First-principles data

O₄RbScTi [P1̄, triclinic] was studied in r²SCAN+rVV10, where its net spin moment equals 0.00 Bohr magnetons per atom.
Within PBE, BeNdO₃Rb [P6₃/mmc, hexagonal] (compare: mixture) (remark: 4f levels left out) is found to have a bandgap (GGA-PBE) of 2.78 eV.
BrC₃Cl₃S₂ [P2₁/m, monoclinic] was studied in r²SCAN+D4, where its net spin moment equals 0.00 Bohr magnetons per atom.
Within PBE, As₄MgRh₆ [P6̄m2, hexagonal] is found to have an E_f of -0.52 eV/atom.
Au₂InTb [Fm3̄m, cubic] was studied in r²SCAN (remark: 4f levels left out), where its theoretical Eg equals 0.00 eV.
Within r²SCAN, MnS₄Zn₃ [I4̄2m, tetragonal] is found to have an E_f of -1.00 eV/atom.
PbS₂Yb [R3̄m, rhombohedral] was studied in r²SCAN, where its theoretical minimum direct band gap equals 0.34 eV.
Mn₃O₅ [P1̄, triclinic] was studied in r²SCAN+U, where its volumetric mass density equals 4.73 g/cc and its decomposition energy ΔEd (compound minus competing phases) equals 17 meV atom⁻¹.